Simulation summary

When V5Ru4Co in P4/mmm (biaxially strained by -1.5% in the (001) plane) is calculated with r²SCAN, the volume per atom is 13.1 Å³/atom.